Computed values

MgYAu2 [Fm-3m, cubic]
functional: r2SCAN meta-GGA
unit cell dimension a: 6.895 angstrom

K2NaAlP2 [Ibam, orthorhombic], Ba-for-K substitution (BaK), 1 in 8
functional: r2SCAN meta-GGA
unit cell dimension a: 6.663 angstrom
lattice parameter b: 14.66 angstrom
unit-cell edge length c: 6.295 angstrom
average distance from the dopant site to its 14 nearest neighbors: 3.642 angstrom
ΔV/V (per-atom volumes): 1.802 %

Mn5Si3-type Zr5Si3 [P63/mcm]
functional: r2SCAN meta-GGA
unit cell dimension a: 7.995 angstrom
unit-cell edge length c: 5.572 angstrom
observed: a = 7.89, c = 5.55 Å

SrSnS2 [Pmc21]
functional: DFT (PBEsol)
unit cell dimension a: 4.137 angstrom
lattice parameter b: 4.191 angstrom
unit-cell edge length c: 11.82 angstrom